Calculations on Sc₅GeS₄ in I4/m with linear response in r2SCAN yield a λ_ep of 0.40.
Calculations on In₃Se₄ in Fd3̄m with linear response in r2SCAN yield a λ_ep of 0.95.
Calculations on Y₂RhSi in Amm2 with linear response in r2SCAN yield a λ_ep of 0.55.
With linear response in r2SCAN, we obtain for ScAg₅ in P6̄2m a λ_ep of 0.36.
With linear response in PBEsol, we obtain for Lu₅SbTe₅ in C2/m a λ_ep of 0.27.
Calculations on TiNbB in Cmcm with linear response in PBEsol yield a λ_ep of 0.63.
With linear response in PBEsol, we obtain for MoNiB₂ in Pnma a λ_ep of 0.26.
Calculations on Sc₅GeS₅ in C2/m with linear response in r2SCAN yield a λ_ep of 0.18.
With linear response in r2SCAN, we obtain for Sc₂Ti₂N₃ in R3̄m (spin-orbit: if heavy) a λ_ep of 0.35.
With linear response in r2SCAN, we obtain for BaNb₅O₈ in P4/m a λ_ep of 0.38.
Calculations on La₄Cu in I4/m with linear response in PBEsol yield a λ_ep of 1.30.
Calculations on In₂Ga in I4/mcm with linear response in r2SCAN yield a λ_ep of 1.49.
Calculations on LiAu₃Cd in C2/c with linear response in r2SCAN yield a λ_ep of 0.35.
With linear response in PBEsol, we obtain for cubic perovskite BaNbO₃ in Pm3̄m a λ_ep of 0.19.
With linear response in PBEsol, we obtain for La₂Au₃In₅ in Cmc2₁ a λ_ep of 0.46.
Calculations on ZrNb5C4 in C2/m with linear response in r2SCAN yield a λ_ep of 0.45.
Calculations on Nd₂Zn₂Ga₃ in Cmcm with linear response in PBEsol yield a λ_ep of 0.42.
With linear response in PBEsol, we obtain for LaZn₂ in Imma a λ_ep of 0.799.
Calculations on Hf₂ZrN in P6₃/mmc with linear response in PBEsol yield a λ_ep of 2.72.
With linear response in r2SCAN, we obtain for CaMg₄Ga₂ in P4₂/mnm a λ_ep of 0.55.
Calculations on Ho₃Pd₃Ga₈ in Immm with linear response in r2SCAN yield a λ_ep of 0.36.
Calculations on YMgCu₄ in F4̄3m with linear response in r2SCAN yield a λ_ep of 0.25.
With linear response in r2SCAN, we obtain for delta′-NbN in P63/mmc a λ_ep of 0.18. In experiments on NbN (phase not stated), the electron–phonon coupling constant is 0.95 (femtosecond pump-probe reflectivity).
Calculations on Mg₂CdIn₅ in Pbam with linear response in r2SCAN yield a λ_ep of 0.678.